First-principles data

Within r²SCAN, In4Pt4Sr3 [Immm, no. 71] is found to have a shear modulus of 19.9 GPa, a Young's modulus of 55.0 GPa, a Poisson ratio of 0.38, a density of 9.59 g/cm³, a hydrostatic bulk modulus of 77.0 GPa and a universal anisotropy index of 7.2.
Within r²SCAN, La2RuSn2 [C2/m] is found to have a volume of 27.3 Å³/atom.
Within r2SCAN+rVV10, AlBiSr2Se5 [Cmc21, no. 36] is found to have a bulk over shear modulus of 1.91, a longitudinal sound speed of 3.74 km/s, a transverse sound speed of 2.08 km/s, a mean sound speed of 2.31 km/s, a Debye temperature of 229 K and a minimum lattice thermal conductivity of 0.48 W/(m K).
AgS2O6F2 [P-1, no. 2] was studied in r2SCAN+rVV10, where its hole mass (at 5° from the normal to the ac plane) equals 2.0 m_e and its hole mass (at 4° from a) equals 5.9 m_e.
Within r²SCAN, Sc8P3Te4S [R-3m, no. 166] is found to have a formation energy of -1.62 eV/atom.
CuNH3Cl [I213, no. 199] was studied in r2SCAN+rVV10, where its bulk modulus equals 24 GPa.
Within r2SCAN+rVV10, C3H6S4 [P21/c, no. 14] is found to have a hole mass (at 9° from the normal to the bc plane) of 2.6 m_e, a hole mass (along b) of 4.4 m_e and a hole mass (at 9° from c) of 6.6 m_e.
Cr8InCu3S16 [R3m, no. 160] was studied in r²SCAN (remark: metallic, and in good metals electrons carry most of the heat), where its bulk over shear modulus equals 2.38, its longitudinal sound speed equals 5.97 km/s, its transverse sound speed equals 3.10 km/s, its mean sound speed equals 3.47 km/s, its Debye temperature equals 397 K and its minimum lattice thermal conductivity equals 1.0 W/(m K).
Pb4BiO8P [P-1, no. 2] was studied in r2SCAN+rVV10, where its electrons per atom (filled shells, Bi 6p) equals 1.4, its band centre from the valence band top (filled shells, Bi 6p) equals -3.60 eV, its electrons per atom (filled shells, P 3p) equals 1.1, its band centre from the valence band top (filled shells, P 3p) equals -5.54 eV, its electrons per atom (filled shells, O 2p) equals 5.0 and its band centre from the valence band top (filled shells, O 2p) equals -2.84 eV.
CaO [Pm-3m, no. 221] was studied in r²SCAN, where its electrons per atom (filled shells, O 2p) equals 5.4 and its band centre from the valence band top (filled shells, O 2p) equals -1.72 eV.
Within r2SCAN+SOC, TaLi2O3 [C2/m, no. 12] is found to have a r2SCAN gap with the coupling of 0.68 eV.
Within r²SCAN, LaAgAu2 [Pmmn] is found to have a plasma frequency of 4.12 eV, a rms Fermi velocity of 5.83 ×10⁵ m/s, a resistivity times mean free path of 18.1 ×10⁻¹⁶ Ω m², a lowest plasma frequency of 3.08 eV, a highest plasma frequency of 4.83 eV and a resistivity times mean free path along best axis of 13.9 ×10⁻¹⁶ Ω m².
Within r2SCAN+rVV10 shifted to the HSE06 gap, Bi2CaSr2 [Ibam, no. 72] is found to have a refractive index at 589 nm (along a) of 4.35, a refractive index at 589 nm (along b) of 3.56 and a refractive index at 589 nm (along c) of 3.52.
Within r2SCAN+rVV10, LaAtBr [Cmcm, no. 63] is found to have a formation energy of -1.71 eV/atom.
InGd [P4/mmm, no. 123] was studied in r²SCAN, where its states at the Fermi level per eV per atom of its element (Gd 5d) equals 0.79, its states at the Fermi level per eV per atom of its element (Gd 4f) equals 0.044, its states at the Fermi level per eV per atom of its element (In 5s) equals 0.045 and its states at the Fermi level per eV per atom of its element (In 5p) equals 0.29.
Within HSE06, ZrIn2CaO6 [R3, no. 146] is found to have a calculated band gap of 4.27 eV.
CsAsBrF3 [P-1, no. 2] was studied in r²SCAN, where its hole mass (at 2° from [1−10]) equals 3.7 m_e, its hole mass (at 33° from [110]) equals 12 m_e and its hole mass (at 11° from the normal to the ab plane) equals 41 m_e.
CrSbO4 [P21/c] was studied in r2SCAN+U, where its mean Bader basin volume (Cr) equals 7.8 Å³, its mean Bader basin volume (Sb) equals 8.8 Å³ and its mean Bader basin volume (O) equals 12.1 Å³.
Hf5NiSb3 [P63/mcm] was studied in r²SCAN, where its states at Fermi level with spin-orbit coupling equals 0.57 per eV per atom.
Experimentally, WMnO4 (monoclinic, P2/c) has a formation enthalpy of -1305 kJ/mol (298 K). Within r2SCAN+U, WMnO4 [P21/c, no. 14] is found to have a formation energy of -2.16 eV/atom.
CoLiCsSe2 [I-4m2, no. 119] was studied in HSE06, where its calculated band gap equals 2.77 eV.
LaBa2TlF8 [I-4m2, no. 119] was studied in r2SCAN+SOC, where its valence spin splitting equals 1 meV and its conduction spin splitting equals 9 meV.
Within r²SCAN, Mg4Ag3Au [R-3m] is found to have a states at the Fermi level per eV per atom of its element (Ag 4d) of 0.026 and a states at the Fermi level per eV per atom of its element (Au 5d) of 0.044.
Cs3Na2ZnF9 [P-3m1] was studied in HSE06, where its calculated band gap equals 0.00 eV.